1. W2Mo3C (P4132), spin-paired calculation: r²SCAN bulk modulus 296 GPa
2. BaSi2O2N2 (Pbcn): r²SCAN+rVV10 bulk modulus 110 GPa
3. Pu2B3C2 (Cmmm): r²SCAN bulk modulus 143 GPa
4. Ti5Cr (Cmmm): r²SCAN bulk modulus 105 GPa
5. ZnCo15(CO3)16 (R-3): r²SCAN+U bulk modulus 134 GPa
6. Cd2Ge2As3P (C2): r²SCAN+rVV10 bulk modulus 67 GPa
7. chalcopyrite MgSnSb2: r²SCAN+rVV10 bulk modulus 42 GPa
8. CuCoP2O7 (P1): r²SCAN+U bulk modulus 99 GPa